Computed values

[GFN1-xTB (tight binding)] TiMoS3 (P2_1/m), -2.25% biaxial strain in the (001) plane (remark: doubtful: it relaxed to a cell whose proportions differ from the given one's by over 8%): DOS within ~0.2 eV of EF = 2.080 states/eV per atom, strain-induced change in total energy = 4.572 meV/atom, mean biaxial stress (tension positive) = -1.964 GPa
[WC] ZrTi2N3 (Immm): DOS within ~0.2 eV of EF = 0.418 states/eV per atom
[PBE] La2Ni2Ga3Al (Amm2), -3% biaxial strain in the (010) plane: DOS within ~0.2 eV of EF = 0.698 states/eV per atom, strain-induced change in total energy = 22.37 meV/atom, mean biaxial stress (tension positive) = -6.106 GPa
[WC] TaSiC2 (P6_3mc), at 5 GPa: DOS within ~0.2 eV of EF = 0.338 states/eV per atom
[WC] TaNbC (P2/m), +1% biaxial strain in the (001) plane: DOS within ~0.2 eV of EF = 0.305 states/eV per atom
[PBEsol+SOC] epsilon-Ag3Sn (remark: doubtful: the k-mesh, or the interpolation on it, may be too coarse): DOS within ~0.2 eV of EF = 0.263 states/eV per atom
[LDA] C15 Laves phase BaPd2 (Fd-3m), +2.4% biaxial strain in the (001) plane (remark: doubtful): DOS within ~0.2 eV of EF = 0.233 states/eV per atom
[LDA] Ag3Sb (Pm-3m): DOS within ~0.2 eV of EF = 0.282 states/eV per atom
[r2SCAN] La2AuZn (P4/mmm), +2.4% biaxial strain in the (001) plane, other dimensions held: DOS within ~0.2 eV of EF = 0.837 states/eV per atom
[PBE+D3] CuGaO2 (R3m), at 1.5 GPa: DOS within ~0.2 eV of EF = 0.388 states/eV per atom, average Fermi velocity = 1.691 10⁵ m/s
[PBEsol] AgGaAl (R-3m): DOS within ~0.2 eV of EF = 0.315 states/eV per atom
[AM05] SnGe9 (R3m) (remark: doubtful: the k-mesh, or the interpolation on it, may be too coarse): DOS within ~0.2 eV of EF = 0.038 states/eV per atom
[PBE] fcc Au, at 4 GPa: DOS within ~0.2 eV of EF = 0.269 states/eV per atom, average Fermi velocity = 14.01 10⁵ m/s
[PBEsol] CoCu3 (P-6m2): DOS within ~0.2 eV of EF = 0.642 states/eV per atom, average Fermi velocity = 4.409 10⁵ m/s, spin polarization around the Fermi energy = -48.08 %, largest local magnetic moment (spin contribution) = 1.631 Bohr magnetons
[PBE+D3] ordered Ge0.5Si1.5C3 (Cm): DOS within ~0.2 eV of EF = 0.101 states/eV per atom
[AM05] W2CoCu (P4/mmm): DOS within ~0.2 eV of EF = 0.948 states/eV per atom, average Fermi velocity = 3.839 10⁵ m/s
[PBE] Sr2RuPbO6 (P4/mmm) (remark: doubtful): DOS within ~0.2 eV of EF = 0.195 states/eV per atom, spin polarization around the Fermi energy = -42.08 %, largest local magnetic moment (spin contribution) = 1.921 Bohr magnetons
[PBEsol] WO2 (P4_2/mnm), on the lattice of GeO2: DOS within ~0.2 eV of EF = 0.527 states/eV per atom
[PBEsol] NiAgIn (P6_3/mmc): DOS within ~0.2 eV of EF = 0.539 states/eV per atom
[PBE+D3(BJ)] Ga2S2Se (P-3m1), at 4 GPa: DOS within ~0.2 eV of EF = 0.416 states/eV per atom
[r2SCAN] Na2NBr (P-6m2): DOS within ~0.2 eV of EF = 0.307 states/eV per atom
[AM05] GaGe (P63/mmc), on the lattice of SnGe (remark: doubtful: it relaxed to a cell whose proportions differ from the given one's by over 8%): DOS within ~0.2 eV of EF = 0.625 states/eV per atom, average Fermi velocity = 8.196 10⁵ m/s
[LAK] PtCd2Zn (P4/mmm), +2% uniaxial strain along [001]: DOS within ~0.2 eV of EF = 0.315 states/eV per atom, average Fermi velocity = 10.55 10⁵ m/s
[PBE] AuCuSn8 (C222), -1.6% uniaxial strain along [010] (remark: doubtful): DOS within ~0.2 eV of EF = 0.479 states/eV per atom
[AM05] Ti2PdNiSi4 (Pm), at 3 GPa: DOS within ~0.2 eV of EF = 0.445 states/eV per atom
[LDA] NbVGa6 (C2/m), +4.5% shear strain between [100] and [010]: DOS within ~0.2 eV of EF = 0.223 states/eV per atom, strain-induced change in total energy = 8.747 meV/atom, tangential stress = 4.290 GPa
[PBE+rVV10L] TaMoSe4, nanosheet: DOS within ~0.2 eV of EF = 0.600 states/eV per atom
[AM05] Fe2CoPd (P4/mmm), +1.6% uniaxial strain along [100]: DOS within ~0.2 eV of EF = 0.746 states/eV per atom, average Fermi velocity = 3.248 10⁵ m/s, spin polarization around the Fermi energy = -60.59 %, largest local magnetic moment (spin contribution) = 2.851 Bohr magnetons
[PBE] ordered Nb0.8Ta0.2N (C2/m): DOS within ~0.2 eV of EF = 0.391 states/eV per atom
[PBEsol] Ta5CO4 (R-3m), at 3 GPa: DOS within ~0.2 eV of EF = 0.427 states/eV per atom
[RPBE] Li4CoCuIn2 (R3m): DOS within ~0.2 eV of EF = 0.537 states/eV per atom, spin polarization around the Fermi energy = -22.38 %, largest local magnetic moment (spin contribution) = 0.424 Bohr magnetons
[PBE] HfMoSe2Te2, nanosheet: DOS within ~0.2 eV of EF = 0.580 states/eV per atom